{"formula": "HfN3Ti2(10-10)", "sg": "P-3m1", "case": "5.3 Å thick layer", "xc": "vdW-DF", "electron work function [eV]": 3.83}
{"formula": "RhCo", "sg": "R-3m", "case": "(11-20) surface, 7.8 Å film", "xc": "DFT-PBEsol", "magnetic moment per atom [μB per atom]": 1.15}
{"formula": "AlGaO3", "sg": "R-3", "xc": "PET-OMat-S (machine-learned potential)", "V/N [Å3/atom]": 9.4}
{"formula": "Cd4Hg3MgS4Se4", "sg": "P3m1", "xc": "DFT-PBE", "remark": "doubtful: it includes the strain energy of another functional's geometry", "formation energy from the elements [eV per atom]": -0.52}